First-principles data

crystal; space group; system; method; remark; result
reaction Rh(EtCp)* + O* → Rh* + cyclo[C(CH2CH3)(O)CHCHCHCH]* on Rh(111); -; -; rev-vdW-DF2; "the saddle is only one stage's, and another may be higher; a much lower path may exist; DFT didn't follow the whole path"; "Rh–C distance in the transition state, breaking bond 2.05 Å; d(C–O) at the transition state for the incipient bond 1.94 Å; magnitude of the imaginary vibrational wavenumber at the saddle point, slab kept rigid 395 cm-1; net atomic Bader charges summed over the adsorbate in the transition state -0.55 e; zero-point energy correction to the forward activation energy -0.07 eV"
silicon-I; -; Au_Si–H_i center, charge +1, spin 1/2, about C1 symmetry, nucleus: Au with 1 H at 1.73 Å and 4 Si at 2.36 to 2.60 Å, part of the defect, 2.49 Å from the atom with the most spin; HSE06; "transition-metal guests' couplings missed their lab check; rough, as it's sensitive to the k-mesh"; "A(¹⁹⁷Au) principal value (smallest in magnitude) 4.77 MHz; principal component of the ¹⁹⁷Au HFC tensor with the middle absolute value -48.8 MHz; principal component of the ¹⁹⁷Au HFC tensor with the largest absolute value -50.6 MHz; core-polarization part of the isotropic ¹⁹⁷Au hyperfine coupling -2.83 MHz"
α-Ga2O3; R-3c; Sb on Ga's site, neutral, 1e20 defects/cm³, 300 K, relaxation-time approximation; r2SCAN + T-matrix and Boltzmann transport; this method missed its lab check; "frequency below which phonons carry 50% of the heat 2.4 THz; phonon mean free path Λ corresponding to a normalized cumulative thermal conductivity of 50% 67 nm"
sulfur impurity at the CSL Σ9 (114)[1-10] symmetric tilt boundary in fcc iridium; -; one solute per 1.25 nm² of boundary area; r²SCAN; "only its sign was checked against measurements; the parted cell's thin grains changed as it relaxed"; "Rice-Wang change in work of separation per solute atom, solute at its most stable site on either fracture surface (negative if embrittling) -3.49 eV; change in ideal work of separation per area, solute in its most stable free-surface site on either side -0.45 J/m^2"
SiH2CH3 adsorbed on the Si-terminated NiSi2(111) surface; -; -; RPBE//rev-vdW-DF2; the same calculation in rev-vdW-DF2 missed its lab check; ΔE_form with CH4, SiH4 and H2 gases as the energy reference 0.07 eV
polar orthorhombic (Pca21) Hf0.5Zr0.5O2 with Yb on 12.5% of the cation sites and compensating vacancies on 3.12% of the O sites; -; stress-free, one Hf14Zr14Yb4O62 SQS, monodomain, 1 = long axis, 3 = polarization direction with fluorite as the nonpolar reference; r2SCAN+rVV10; "not checked against measurements; functionals disagree widely"; piezoelectric tensor component e33 -0.67 C m⁻²
bare TiN(100) slab; -; "reaction [C4H9S]* + MoOCl4 → Cl* + [C4H9S]MoOCl3 at a full inhibitor layer of butanethiol (bound by BuSH → C4H9S* + ½ H2; 5.6 per nm²), surface cell area 1.78 nm², p = 10 Pa"; transition-state theory on optB88-vdW//r2SCAN+rVV10; "not checked against measurements; in the adsorbed product the ligand only bridges to the surface; other bonds change too; the reference layer relaxed to a lower form; with estimated vibrations"; "activation energy from the local Arrhenius slope for gaseous product desorption at 400 °C 1.28 eV; log10 of the first-order rate constant for desorption of the gaseous product in s⁻¹ at 400 °C 11.0"
Mo3Si; Pm-3n; W on Si's site; PBEsol + defect scattering theory; not checked against measurements; Δρ_0/c in the dilute limit 21.6 μΩ cm per at.%
amorphous InGaZnO4 of low density (4.75 g/cm³); -; "In atom (bonded to 5 O; 3.99 Å from the defect) at an O vacancy holding one H (charge +1; as H on metal; the missing O was bonded to 1 Ga and 3 Zn; nearest metals Ga at 1.7 Å, Zn at 2.0 Å, Zn at 2.3 Å, Zn at 2.6 Å and Ga at 3.8 Å)"; r²SCAN; "such values missed their lab check, which had only other elements; a learned potential made the glass"; "C_Q(¹¹⁵In) 242 MHz; quadrupolar asymmetry parameter η_Q 0.60"
alpha-quartz silicon dioxide; P3221, #154; C_Si–O_i center, minimum-energy configuration at every charge state; HSE06; "the supercell may bias an open shell's anisotropy; not checked against measurements"; "change in formation energy per unit tensile biaxial strain in the (001) plane for charge state +1 with the Fermi level at the valence band maximum 33 meV/%; strain sensitivity of the defect formation energy under [100] uniaxial tensile stress, signed minimum over orientations (q = +1, Fermi level at VBM) -16 meV/%; formation energy change per unit tensile strain under [100] uniaxial stress, highest value over orientations, q = +1, E_F at the valence band maximum 69 meV/%"
baddeleyite-type hafnia; -; C_O–Ta_Hf center, charge +2, at a 3-fold site of O, C1 symmetry, local vibrational mode: the only one, mainly a stretch of O-C; r²SCAN; its lab check passed, but had no case like this; "harmonic vibrational wavenumber 917 cm-1; harmonic frequency with ¹³C substituted for ¹²C at the defect C atom 893 cm-1; ω_harm (¹⁶O→¹⁸O, one O at 1.45 Å from defect C) 905 cm-1"
pair of neutral Fe and Os atoms in vacuum; -; lowest state found, V(r)/(Z_1Z_2e²/4πε_0r); scalar-relativistic r2SCAN; not checked against measurements; "φ(r = 0.3 Å) 0.114; φ(r = 0.35 Å) 0.0878; φ(r = 0.4 Å) 0.0678; φ(r = 0.45 Å) 0.0532; φ(r = 0.5 Å) 0.0424; φ(r = 0.6 Å) 0.0274"
amorphous phase of In-Ga-Zn-O with 5:1:3 cation stoichiometry; -; "Ga atom (bonded to 4 O; 2.38 Å from the defect) at interstitial H (charge -1; as a hydroxyl; nearest metals Ga at 2.4 Å, In at 2.4 Å, In at 2.7 Å, Ga at 2.9 Å and In at 2.9 Å)"; LAK on r2SCAN geometries; "such values missed their lab check; a learned potential made the glass; the structure isn't a minimum in HSE06; metals trap two of the electrons, and in HSE06 such forms are almost never as stable as charge +1; includes a lasting rearrangement of the glass"; ⁷¹Ga QCC (C_Q) 16.8 MHz
NiCl2(10-14); -; top Ni atom (originally bonded to 5 Cl) carrying 1 OiPr (the surface has 1 Cl fewer), 1.44 nm² cell; r2SCAN+rVV10; -; "net Bader charge on the Ni atom 1.15 e; total Bader charge of the ligands -0.56 e; outward atomic displacement of Ni -0.08 Å; minimum Ni-surface bond length 2.30 Å; number of remaining Ni–surface bonds 4"
adsorbed Ir(CH2CHCH2)(CO)3 on the Si-terminated (011) facet of IrSi (axes chosen so that b < a < c); -; -; rev-vdW-DF2; -; "maximum C-C bond length within the adsorbate 1.51 Å; longest C-O bond length in the adsorbate 1.30 Å"
layer of C adatoms on the Al-terminated (001) surface of θ-phase CuAl2; -; A = 1.46 nm²; RPBE//rev-vdW-DF2; "not checked against measurements; the surface itself rearranges; at best metastable in rev-vdW-DF2"; adlayer formation energy per adsorbate at 12.3/nm², with gaseous CH4 and H2 as reference states 2.63 eV